Calculated properties

WAs2 (C2/m), Te substituting for As (6-fold site), 1 in 24 by r²SCAN → unit cell dimension a 9.142 Å, unit cell dimension b 3.378 Å, c-axis length 7.717 Å, average bond length at the dopant site (6 nearest neighbors) 2.740 Å, change in cell volume per atom 1.595 %